First-principles data

crystal; space group; case; method; result
ordered Hf0.5Zr0.5O2; Pc; Al(Hf)-H(i), polar orthorhombic phase, Hf and Zr in alternate (001) planes, charge 0, C1 symmetry, atom: the defect's H, with 1 O, 1 Zr and 1 Hf as neighbours; DFT (r2SCAN); "distance H···O (to the nearest acceptor that the O-H faces) 1.87 Å; distance O···O (to the nearest acceptor that the O-H faces) 2.74 Å; angle O-H···O (to the nearest acceptor that the O-H faces) 148 degrees"
α-quartz silica; -; N(O)-H(i), charge +1, C1 symmetry; RPBE at r2SCAN's lattice; "distance H···O (to the nearest acceptor that the defect's H faces) 2.334 Å; bond length N-H (at the defect) 1.032 Å"
sapphire (alumina); -; Ga(Al)-H(i), charge +1, C1 symmetry, atom: the defect's H, with 1 O as neighbours; DFT (r2SCAN); "distance H···O (to the nearest acceptor that the O-H faces) 1.73 Å; distance O···O (to the nearest acceptor that the O-H faces) 2.57 Å; angle O-H···O (to the nearest acceptor that the O-H faces) 141 degrees"
cubic indium oxide; -; N(O)-H(i), charge 0, C1 symmetry; RPBE at r2SCAN's lattice; "distance H···O (to the nearest acceptor that the defect's H faces) 1.981 Å; bond length N-H (at the defect) 1.032 Å"
HfO2 (hafnium oxide); Pca21; N(O)-H(i), charge 0, at a 3-fold site of O, C1 symmetry; RPBE at r2SCAN's lattice; "distance H···O (to the nearest acceptor that the defect's H faces) 2.075 Å; bond length N-H (at the defect) 1.025 Å"